First-principles data

hexagonal scandium monotelluride [P6$_{3}$/mmc]
functional: DFT (r2SCAN)
D$_{calc}$: 5.64 g/cc
decomposition energy ΔE$_{d}$ (compound minus competing phases): 19 meV per atom
crystal binding energy relative to isolated atoms: 4.47 eV atom⁻¹
total density of states (TDOS) at E$_{F}$: 0.59 per eV per atom
measured: ScTe (hexagonal, P63/mmc): density 5.65 g/cm³ (298 K)

orthorhombic Cu$_{10}$MgSr [Pmmm]
functional: DFT (r2SCAN)
incompressibility: 105 GPa